- α-cristobalite SiO2(101) surface with 4.9 single silanol groups per nm², band of the skeletal bend at Hf bonded to three N and two O (mixed with the skeletal bend at N bonded to two C and Hf; torsion of CH3 bonded to N; one mode per cell) at the reacting site after the step O-H* + Hf(NEtMe)4 → O-Hf(NEtMe)3* + HNEtMe, 1.6 nm² cell: r2SCAN+rVV10 (remark: the product may have lower forms; less sure, as it couples to atoms that were held) share of the named motion in the band 22 %